DFT results

| Formula | Case | Method | Remark | Result |
|---|---|---|---|---|
| amorphous InGaO_x (In/Ga = 1/5) | Ga atom (bonded to 5 O; 3.14 Å from the defect) at an O vacancy (charge +2; the missing O was bonded to 1 In and 2 Ga; nearest metals Ga at 2.4 Å, Ga at 2.6 Å, In at 2.6 Å, In at 3.0 Å and Ga at 3.1 Å) | DFT (r2SCAN) | such values missed their lab check; a learned potential made the glass; includes a lasting rearrangement of the glass | ⁷¹Ga quadrupolar coupling constant C_Q -8.7 MHz; quadrupolar asymmetry parameter η<sub>Q</sub> 0.58 |
| amorphous Ga<sub>2</sub>O<sub>3</sub> (a-Ga<sub>2</sub>O<sub>3</sub>) | Ga atom (bonded to 5 O; 3.77 Å from the defect) at an O vacancy holding two H (charge +2; as one H on metal and a hydroxyl; the missing O was bonded to 3 Ga; nearest metals Ga at 1.8 Å, Ga at 1.8 Å, Ga at 2.3 Å, Ga at 2.9 Å and Ga at 3.3 Å) | DFT (r2SCAN) | such values missed their lab check; a learned potential made the glass | ⁷¹Ga quadrupolar coupling constant C_Q -10.8 MHz; quadrupolar asymmetry parameter η<sub>Q</sub> 0.41 |
| amorphous Ga-Zn oxide (Ga:Zn = 2:1) | Ga atom (bonded to 5 O; 3.51 Å from the defect) at an O vacancy (charge +2; the missing O was bonded to 3 Ga; nearest metals Ga at 2.0 Å, Ga at 2.5 Å, Ga at 3.1 Å, Ga at 3.5 Å and Ga at 3.5 Å) | HSE06 on r2SCAN geometries | such values missed their lab check; a learned potential made the glass | ⁷¹Ga quadrupolar coupling constant C_Q 22.0 MHz |
| amorphous GaZnO_x (Ga/Zn = 5/1) | Ga atom (bonded to 4 O; 2.43 Å from the defect) at interstitial H (charge -1; as a hydroxyl; nearest metals Ga at 2.4 Å, Ga at 2.5 Å, Ga at 2.8 Å, Ga at 3.0 Å and Ga at 3.2 Å) | LAK on r2SCAN geometries | such values missed their lab check; a learned potential made the glass; metals trap two of the electrons; includes a lasting rearrangement of the glass | ⁷¹Ga quadrupolar coupling constant C_Q 18.3 MHz |
| In-Ga-Zn oxide (amorphous, 1:4:1 metal atomic ratio) | Ga atom (bonded to 4 O at 1.82 to 1.92 Å), defect-free, melt-quenched sample 7 | HSE06 on r2SCAN geometries | such values missed their lab check; a learned potential made the glass | ⁷¹Ga quadrupolar coupling constant C_Q 16.3 MHz |
| amorphous InGaO_x (In/Ga = 1/2) | Ga atom (bonded to 4 O; 2.70 Å from the defect) at interstitial H (charge +1; as a hydroxyl; nearest metals Ga at 2.5 Å, In at 2.6 Å, Ga at 2.7 Å, Ga at 2.8 Å and In at 3.2 Å) | HSE06 on r2SCAN geometries | such values missed their lab check; a learned potential made the glass | ⁷¹Ga quadrupolar coupling constant C_Q 13.2 MHz |